[r2SCAN] BaSr4Zn5 (P4/mmm): small-sphere absorption in water over the 400–700 nm range = 39 μm²/μm³, small-sphere absorption in water over the 700–1350 nm range = 7.1 μm²/μm³
[r2SCAN] CdAlRhO4 (P4_122): electron DOS effective mass = 0.43 mₑ, effective density of states for electrons at room temperature = 7e+18 cm⁻³, energy difference between the first and second conduction bands = 0.25 eV, hole effective mass m_p* = 13 mₑ, m_dh* = 13 mₑ, N_v at room temperature = 1.2e+21 cm⁻³
[r2SCAN] Ti3Mo2Ga (Cmmm): atomic volume = 15.8 Å^3/atom
[r2SCAN] Eu6RuO12 (R-3): plasma frequency ω_p = 0.68 eV, root-mean-square Fermi velocity = 0.63 ×10⁵ m/s, ρ_0 × λ = 72.5 ×10⁻¹⁶ Ω m², minimum unscreened plasma frequency = 0.58 eV, largest intraband plasma frequency = 0.73 eV, ρ × λ (best axis) = 63.1 ×10⁻¹⁶ Ω m²
[r2SCAN] Hf2Zr2Ni2In5 (P2/m): ħω_p (intraband, unscreened) = 2.98 eV, minimum unscreened plasma energy over polarizations = 2.27 eV, lowest volume plasmon energy E_p = 14.03 eV, α_s (opaque sample) = 44 %, fraction of daylight transmitted by a 10-nm-thick film = 21 %, bandwidth of hyperbolic dispersion = 0.00 eV
[r²SCAN+rVV10] C16H28Co2N2O22P4 (P-1): mean Bader atomic volume of nitrogen = 13.3 Å^3, mean Bader atomic volume of hydrogen = 3.6 Å^3, mean Bader atomic volume of cobalt = 9.1 Å^3, mean Bader atomic volume of carbon = 9.1 Å^3, mean Bader atomic volume of phosphorus = 3.5 Å^3, mean Bader atomic volume of oxygen = 16.3 Å^3
[r2SCAN] Sr2CuWO6 (I4/m): E_form = -2.51 eV/atom
[r2SCAN] ScIr4Al3 (P4/mmm): ε″ (interband, 3 eV) = 15, ε″ (interband, 5 eV) = 12
[r²SCAN + spin-orbit coupling] Ba2SrIn2O6 (I4/mmm): r2SCAN band gap with spin-orbit coupling = 1.45 eV
[r2SCAN] Sc5Mg4Pt4 (I4/m): ε_1 at 633 nm = -5.1, ε″(633 nm) = 17
[r2SCAN] Cu2SeS (P-4m2): ε_1 at 633 nm = -5.9, ε″(633 nm) = 1.1
[r2SCAN] MnCo3 (Immm) (remark: metallic, and in good metals electrons carry most of the heat): B/G = 1.65, longitudinal elastic wave velocity (v_l) = 6.26 km s⁻¹, v_t = 3.63 km s⁻¹, average elastic wave velocity v_m = 4.02 km s⁻¹, Debye temperature = 530 K, κ_ph,min = 1.5 W/mK